First-principles data

1L-Mo0.5W0.5S2/1L-WSSe
functional: r2SCAN+rVV10 with HSE06 band edges
conduction band offset (Mo0.5W0.5S2 relative to WSSe): -0.649 eV

tetragonal Ta2Si (101)/cubic Cu (111) interface, lattice match 3
functional: r2SCAN+rVV10
work of separation: 3.45 J/m2
d_min (film–substrate): 2.30 Å
contact potential difference Φ(Ta2Si) − Φ(Cu): -0.881 eV